Calculated properties

According to HSE06 on r2SCAN geometries, a Ga atom (bonded to 4 O; 2.49 Å from the defect) at interstitial H (charge -1; as H on metal; nearest metals Ga at 1.6 Å, Ga at 2.5 Å, Ga at 3.0 Å, Ga at 3.2 Å and Ga at 3.3 Å) in amorphous Ga₂O₃ (a-Ga₂O₃) (remark: such values missed their lab check; a learned potential made the glass; usually not the lowest form at this charge; includes a lasting rearrangement of the glass) has a gallium-71 quadrupolar coupling C_Q of -20.0 MHz.
At the LAK on r2SCAN geometries level, a Ga atom (bonded to 4 O; 3.23 Å from the defect) at an O vacancy holding one H (charge +1; as H on metal; the missing O was bonded to 2 In and 2 Ga; nearest metals Ga at 1.9 Å, In at 2.1 Å, In at 2.3 Å, Ga at 2.5 Å and Ga at 3.7 Å) in amorphous In-Ga-O with In:Ga = 1:2 (remark: such values missed their lab check; a learned potential made the glass; the structure isn't a minimum in HSE06) shows a gallium-71 quadrupolar coupling C_Q of 13.0 MHz.
At the HSE06 on r2SCAN geometries level, a Ga atom (bonded to 4 O; 3.61 Å from the defect) at an O vacancy (charge +2; the missing O was bonded to 1 In, 1 Ga and 1 Zn; nearest metals Zn at 2.4 Å, Ga at 2.8 Å, In at 2.9 Å, Ga at 3.1 Å and Ga at 3.2 Å) in amorphous In-Ga-Zn oxide (In:Ga:Zn = 1:2:1) (remark: such values missed their lab check; a learned potential made the glass) shows a gallium-71 quadrupolar coupling C_Q of 10.0 MHz.
According to LAK on r2SCAN geometries, a Ga atom (bonded to 5 O; 3.65 Å from the defect) at an O vacancy holding one H (charge +1; as H on metal; the missing O was bonded to 3 Ga; nearest metals Ga at 1.9 Å, Ga at 2.0 Å, Ga at 2.1 Å, Ga at 3.0 Å and Ga at 3.5 Å) in amorphous Ga-Zn-O with Ga:Zn = 5:1 (remark: such values missed their lab check; a learned potential made the glass) has a gallium-71 quadrupolar coupling C_Q of 9.8 MHz.
According to r²SCAN, a Ga atom (bonded to 5 O; to 4 O without the defect; 3.79 Å from the defect) at an O vacancy (charge +2; the missing O was bonded to 3 Ga; nearest metals Ga at 1.9 Å, Ga at 1.9 Å, Ga at 2.0 Å, Ga at 3.5 Å and Ga at 3.6 Å) in amorphous In-Ga-O with In:Ga = 1:5 (remark: such values missed their lab check; a learned potential made the glass; the sign means little, as η is near 1) has a gallium-71 quadrupolar coupling C_Q of -6.3 MHz and an electric field gradient asymmetry parameter of 0.90.
At the LAK on r2SCAN geometries level, a Ga atom (bonded to 4 O; 3.82 Å from the defect) at interstitial H (charge +1; as a hydroxyl; nearest metals Ga at 2.4 Å, Ga at 2.4 Å, Zn at 2.5 Å, Zn at 2.6 Å and Zn at 2.9 Å) in amorphous Ga-Zn-O with Ga:Zn = 1:1 (remark: such values missed their lab check; a learned potential made the glass) shows a gallium-71 quadrupolar coupling C_Q of 22.7 MHz.
At the r²SCAN level, a Ga atom (bonded to 5 O; 2.83 Å from the defect) at interstitial H (charge +1; as a hydroxyl; nearest metals Ga at 2.4 Å, In at 2.5 Å, Ga at 2.5 Å, Ga at 2.8 Å and Ga at 3.0 Å) in amorphous In-Ga-Zn-O (In:Ga:Zn = 2:3:1) (remark: such values missed their lab check; a learned potential made the glass; includes a lasting rearrangement of the glass) shows a gallium-71 quadrupolar coupling C_Q of -6.7 MHz and an electric field gradient asymmetry parameter of 0.41.
At the HSE06 on r2SCAN geometries level, a Ga atom (bonded to 4 O; 3.16 Å from the defect) at an O vacancy holding one H (charge +1; as H on metal; the missing O was bonded to 1 Ga and 2 Zn; nearest metals Ga at 1.7 Å, Zn at 1.9 Å, Zn at 2.1 Å, Ga at 3.2 Å and Zn at 3.2 Å) in amorphous Ga-Zn-O with Ga:Zn = 1:5 (remark: such values missed their lab check; a learned potential made the glass; the sign means little, as η is near 1) shows a gallium-71 quadrupolar coupling C_Q of -9.1 MHz.
According to r²SCAN, a Ga atom (bonded to 4 O; 3.29 Å from the defect) at an O vacancy (charge 0; the missing O was bonded to 3 Ga; nearest metals Ga at 1.5 Å, Ga at 1.7 Å, Ga at 2.5 Å, Ga at 3.3 Å and Ga at 3.5 Å) in amorphous In-Ga-Zn-O (In:Ga:Zn = 1:4:1) (remark: such values missed their lab check; a learned potential made the glass) has a gallium-71 quadrupolar coupling C_Q of 24.1 MHz and an electric field gradient asymmetry parameter of 0.23.
At the r²SCAN level, a Ga atom (bonded to 4 O; 3.25 Å from the defect) at interstitial H (charge -1; as a hydroxyl; nearest metals In at 2.4 Å, Ga at 2.4 Å, Ga at 2.5 Å, Ga at 2.8 Å and Ga at 3.1 Å) in amorphous In-Ga-O with In:Ga = 1:1 (remark: such values missed their lab check; a learned potential made the glass; it may ionize in a larger cell; metals trap two of the electrons, and in HSE06 such forms are almost never as stable as charge +1) shows a gallium-71 quadrupolar coupling C_Q of 18.3 MHz and an electric field gradient asymmetry parameter of 0.78.
According to LAK on r2SCAN geometries, a Ga atom (bonded to 4 O; 2.56 Å from the defect) at interstitial H (charge +1; as a hydroxyl; nearest metals Ga at 2.4 Å, Ga at 2.6 Å, Zn at 2.6 Å, Ga at 2.6 Å and Zn at 3.2 Å) in amorphous Ga-Zn-O with Ga:Zn = 2:1 (remark: such values missed their lab check; a learned potential made the glass) has a gallium-71 quadrupolar coupling C_Q of -15.1 MHz.